DFT results

Task: estimate the GGA-PBE result for Tb2V2Hg in P2/m, No. 10.
Answer: energy of formation 0.08 eV/atom

Q: What does PET-MAD-S 1.6 (machine-learned potential) give for TiSn3S6Te2 in P3m1 (remark: doubtful: it includes the strain energy of another functional's geometry)?
A: The energy of formation is -0.61 eV/atom.

Task: estimate the RPA@r2SCAN result for AlB2P2Sb in P3m1.
Answer: energy of formation -0.12 eV/atom

Q: What does SOGGA give for Pt2GaSn in Fdd2, No. 43?
A: The energy of formation is -0.60 eV/atom.

Q: What does RPA@r2SCAN give for MgAl2PbO6 in R3, No. 146?
A: The energy of formation is -2.55 eV/atom.

Q: What does RPA@PBEsol give for W2CrMn in Fm-3m, No. 225 (remark: doubtful: it includes the strain energy of another functional's geometry)?
A: The energy of formation is 0.11 eV/atom.

Q: What does rMS-RPBEl give for SrMgYTaO6 in F-43m, No. 216?
A: The energy of formation is -2.78 eV/atom.

Q: What does HSE give for Mg2PdH4 in I4/mmm, No. 139 (remark: doubtful: it includes the strain energy of another functional's geometry)?
A: The energy of formation is -0.26 eV/atom.

Q: What does LAK give for ScFeCr2O6 in R3, No. 146 (remark: not the ground state; doubtful: it includes the strain energy of another functional's geometry)?
A: The energy of formation is -2.65 eV/atom.

Task: estimate the r²SCAN result for CaZrN2 in R-3m, No. 166.
Answer: energy of formation -1.77 eV/atom

Q: What does GGA-PBEsol give for CrGaF6 in P3?
A: The energy of formation is -2.60 eV/atom.

Q: What does r²SCAN give for Sc3HfAg4 in I4/mmm, No. 139 (ordered I4/mmm structure with 50% unlike-atom pairs)?
A: The energy of formation is -0.17 eV/atom.

Task: estimate the GGA-PBEsol result for Ni5PdSi3 in Amm2, No. 38.
Answer: energy of formation -0.59 eV/atom

Task: estimate the WC result for LiAlSe2 in Aem2, No. 39 (remark: doubtful: it includes the strain energy of another functional's geometry).
Answer: energy of formation -1.06 eV/atom

Task: estimate the HSE result for Mg4Ir8Al3Si in Pm-3m, No. 221 (remark: doubtful: it includes the strain energy of another functional's geometry).
Answer: energy of formation -0.84 eV/atom

Task: estimate the GGA-PBEsol result for Fe3Co4Si in I4_1/amd, No. 141.
Answer: energy of formation -0.21 eV/atom

Q: What does optB88-vdW give for PbHg3Te4 in Amm2, No. 38 (remark: doubtful: it includes the strain energy of another functional's geometry)?
A: The energy of formation is -0.05 eV/atom.

Q: What does RPA@PBEsol give for CoCuAs in F-43m (remark: doubtful: it includes the strain energy of another functional's geometry)?
A: The energy of formation is 0.08 eV/atom.

Task: estimate the LDA result for YWN3 in P2_1/m, No. 11 (remark: doubtful: it includes the strain energy of another functional's geometry).
Answer: energy of formation -1.31 eV/atom

Task: estimate the MACE-MPA-0+D3(BJ) (machine-learned potential) result for La2OS2 in P4/nmm.
Answer: energy of formation -2.77 eV/atom

Q: What does GGA-PBEsol give for V4FeSe4 in I4/m, No. 87?
A: The energy of formation is -0.61 eV/atom.

Task: estimate the r²SCAN result for SbS3 in Cmcm, No. 63 (remark: doubtful: it includes the strain energy of another functional's geometry).
Answer: energy of formation -0.01 eV/atom

Q: What does RPA@r2SCAN give for Nb2CoAl3 in R-3m, No. 166?
A: The energy of formation is -0.43 eV/atom.

Q: What does r2SCAN+D3(BJ) give for C12H10Se2 in P2_1/c, No. 14?
A: The energy of formation is 0.16 eV/atom.